DFT results

## rhombohedral InAl₄N₂P₃ (R3m), (101̄0) biaxial strain, ε = +1%
SevenNet-l3i5 (machine-learned potential) results
remark: without LO-TO splitting
top zone-centre optical mode: 648 cm^-1